Within PET-OMAD-S (machine-learned potential), monoclinic ordered In₀.₂Ga₀.₄Al₀.₄As₀.₂Sb₀.₈ (C2) is found to have a shear modulus (Hill average) of 25.70 GPa, a Young's modulus (Hill average) of 65.85 GPa, a highest zone-centre vibration of the computed cell of 328.1 cm⁻¹, an energy of mixing from Ga3Al2AsSb4 and In3Al2AsSb4 in the Imm2 structure of 4.702 meV/atom, a Poisson's ratio (Hill average) of 0.281 and a Vickers hardness (empirical estimate) of 3.880 GPa.

trigonal ZrAsBr (P3m1) was studied in PET-OMAD-S+D3(BJ) (machine-learned potential), where its shear modulus (Hill average) equals 25.84 GPa, its Young's modulus (Hill average) equals 62.97 GPa, its elastic constant C11 equals 103.5 GPa, its elastic constant C12 equals 29.02 GPa, its elastic constant C13 equals 8.22 GPa and its elastic constant C33 equals 58.08 GPa.

rhombohedral PbCdTe₂ (R-3m) was studied in MACE-MPA-0 (machine-learned potential), where its shear modulus (Hill average) equals 16.04 GPa, its Young's modulus (Hill average) equals 42.70 GPa, its elastic constant C11 equals 62.20 GPa, its elastic constant C12 equals 34.01 GPa, its elastic constant C13 equals 30.86 GPa and its elastic constant C33 equals 62.30 GPa.

Within PET-OMat-S (machine-learned potential), TiNb2Al9 (C2/m) is found to have a shear modulus (Hill average) of 88.21 GPa, a Young's modulus (Hill average) of 212.3 GPa, a Poisson's ratio (Hill average) of 0.203, a longitudinal speed of sound in a polycrystal of 7.577 km/s, a transverse speed of sound in a polycrystal of 4.623 km/s and an elastic Debye temperature of 603.5 K.